The band of the Hf-O stretch of OH bonded to Hf (mixed with the bend of OH bonded to Hf; the lower in wavenumber of 2 such; one mode per cell) at the reacting site before the step Hf-O-H* + SiMe3(NMe2) → Hf-O-SiMe3* + HNMe2 (earlier: HfCl4 binds at O-H and loses Cl as HCl, then H2O replaces the grafted group's Cl with OH, releasing HCl (three times)) on α-cristobalite SiO$_2$(101) with a single-silanol density of 4.9 nm⁻² (supercell cross-section 1.6 nm²) was studied in rev-vdW-DF2, where its average length of the stretching bonds equals 1.999 Å.